Calculated properties

TiF (space group R-3m), -2% biaxial strain in the (0001) plane | vdW-DF2 | calculated band gap: 0.00 eV
CuTi3N (space group P63/mmc), keeping the Ti3AuN lattice | SCAN+rVV10 | calculated band gap: 0.00 eV